Simulation summary

When a pair made of nitrogen at an interstitial site and a missing scandium atom in Al2Sc [Fd-3m] (in a hole beside the vacant site) is calculated with PBEsol (remark: not checked against measurements), the formation energy relative to that of another arrangement of the same pair is -0.24 eV, the defect formation energy relative to the lowest-energy N site at the Al-rich limit where a native defect becomes spontaneous is 1.13 eV, the defect formation energy relative to the lowest-energy N site at the Sc-rich limit where a native defect becomes spontaneous is 3.04 eV and the defect formation energy relative to the lowest-energy N site, with chemical potentials halfway between their extremes is 2.09 eV.